| Crystal | Symmetry | Theory | Volume [Å³/atom] |
|---|---|---|---|
| ZrGeS2Se2 | No. 164 | rVV10 | 23.5 |
| monoclinic potassium sodium copper arsenide (K$_{3}$NaCu$_{2}$As$_{2}$) | Pm | PET-OMat-S (machine-learned potential) | 26.9 |